First-principles data

Within LDA, tungsten(IV) oxide (WO<sub>2</sub>) (#160) is found to have a lowest optical phonon at the zone centre (negative if imaginary) of 505.6 cm⁻¹.

hexagonal tungsten monocarbide (#187) (+4.5% shear strain between [0001] and [11-20]) was studied in HSE06, where its lowest optical phonon at the zone centre (negative if imaginary) equals 547.6 cm⁻¹.

BeZn<sub>3</sub>S<sub>4</sub> (#215) (+0.8% uniaxial strain along [001]) was studied in r2SCAN, where its lowest optical phonon at the zone centre (negative if imaginary) equals 97.13 cm⁻¹, its mean electronic relative permittivity equals 5.316, its long-wavelength refractive index (mean over directions) equals 2.306 and its birefringence (extraordinary less ordinary index) equals 0.008.

Ti<sub>2</sub>Se<sub>3</sub> (#167) (+1% biaxial strain in the (0001) plane) was studied in HISS, where its lowest optical phonon at the zone centre (negative if imaginary) equals 96.46 cm⁻¹.

Within r2SCAN, BaMgB2O5 (C2) (+1% biaxial strain in the (100) plane, other dimensions held) is found to have a lowest optical phonon at the zone centre (negative if imaginary) of 104.2 cm⁻¹.

Within PBEsol, Au<sub>3</sub>Ag<sub>3</sub>Sn<sub>2</sub> (#187) is found to have a lowest optical phonon at the zone centre (negative if imaginary) of 37.20 cm⁻¹, a resistivity from phonons at 300 K (in the basal plane) of 18.85 μΩ cm, a resistivity from phonons at 300 K (along c) of 13.94 μΩ cm, an electron-phonon coupling constant λ of 0.453 and an electrons' mean free path at 300 K of 8.944 nm.

Na<sub>4</sub>ZnAs<sub>2</sub> (#166) (-0.8% biaxial strain in the (0001) plane) was studied in HSE06, where its lowest optical phonon at the zone centre (negative if imaginary) equals 39.04 cm⁻¹.

Within PBEsol, ordered AlAs<sub>0.2</sub>Sb<sub>0.8</sub> (#160) is found to have a lowest optical phonon at the zone centre (negative if imaginary) of 37.46 cm⁻¹.

Li<sub>2</sub>PbGeS<sub>4</sub> (#121) was studied in PBEsol, where its lowest optical phonon at the zone centre (negative if imaginary) equals 40.72 cm⁻¹, its mean lattice thermal conductivity at 300 K equals 0.902 W/(m K), its lattice thermal conductivity across the c axis at 300 K equals 0.971 W/(m K), its lattice thermal conductivity along the c axis at 300 K equals 0.766 W/(m K) and its mean lattice thermal conductivity at 300 K with a single isotope of each element equals 0.914 W/(m K).

Within r2SCAN, ordered In<sub>0.2</sub>Al<sub>0.8</sub>P (#160) (-0.5% biaxial strain in the (0001) plane) is found to have a lowest optical phonon at the zone centre (negative if imaginary) of 54.42 cm⁻¹, a mean lattice thermal conductivity at 300 K of 39.35 W/(m K), a lattice thermal conductivity across the c axis at 300 K of 51.21 W/(m K) and a mean lattice thermal conductivity at 300 K with a single isotope of each element of 39.40 W/(m K).

BaSI (#71) was studied in r2SCAN, where its lowest optical phonon at the zone centre (negative if imaginary) equals 43.51 cm⁻¹, its mean lattice thermal conductivity at 300 K equals 1.936 W/(m K) and its mean lattice thermal conductivity at 300 K with a single isotope of each element equals 1.936 W/(m K).

CdZn<sub>6</sub>Se<sub>7</sub> (#160) was studied in Stillinger-Weber (force field), where its lowest optical phonon at the zone centre (negative if imaginary) equals 29.32 cm⁻¹.

Cs<sub>2</sub>KAsF<sub>6</sub> (#225) was studied in PBEsol, where its lowest optical phonon at the zone centre (negative if imaginary) equals 20.41 cm⁻¹.

ZnAl<sub>4</sub>As<sub>4</sub>S (#160) was studied in r2SCAN, where its lowest optical phonon at the zone centre (negative if imaginary) equals 53.40 cm⁻¹, its mean electronic relative permittivity equals 7.643 and its long-wavelength refractive index (mean over directions) equals 2.765.

Within HSE06, Na2ThSnS4 (P2/m) is found to have a lowest optical phonon at the zone centre (negative if imaginary) of 41.40 cm⁻¹.

Within r2SCAN, CaBiAsO<sub>6</sub> (#149) (-0.5% biaxial strain in the (11-20) plane) is found to have a lowest optical phonon at the zone centre (negative if imaginary) of 105.3 cm⁻¹, a mean electronic relative permittivity of 3.958 and a long-wavelength refractive index (mean over directions) of 1.989.

BeCd<sub>4</sub>Te<sub>5</sub> (#82) (at 2 GPa) was studied in r²SCAN+D3(BJ), where its lowest optical phonon at the zone centre (negative if imaginary) equals 42.09 cm⁻¹, its mean electronic relative permittivity equals 7.454 and its long-wavelength refractive index (mean over directions) equals 2.730.

K2CdSnBi2 (P3m1) was studied in HISS, where its lowest optical phonon at the zone centre (negative if imaginary) equals 16.96 cm⁻¹.

Within vdW-DF2, NiAuPb2 (P-3m1) is found to have a lowest optical phonon at the zone centre (negative if imaginary) of 51.30 cm⁻¹.

Within r2SCAN, KBiSe2 (R3m) (at 4.5 GPa) is found to have a lowest optical phonon at the zone centre (negative if imaginary) of 75.25 cm⁻¹, a mean electronic relative permittivity of 8.262 and a long-wavelength refractive index (mean over directions) of 2.874.

Within HSE06, TeSe3O (P1) is found to have a lowest optical phonon at the zone centre (negative if imaginary) of 31.66 cm⁻¹.

Within PBEsol, In<sub>2</sub>AlGa<sub>3</sub>N<sub>6</sub> (#1) is found to have a lowest optical phonon at the zone centre (negative if imaginary) of 105.3 cm⁻¹.

Within r2SCAN, ordered Cd<sub>0.75</sub>Hg<sub>0.25</sub>Te (#160) is found to have a lowest optical phonon at the zone centre (negative if imaginary) of 19.51 cm⁻¹.

Within SOGGA, ZnO (P42/mnm) is found to have a lowest optical phonon at the zone centre (negative if imaginary) of 29.42 cm⁻¹.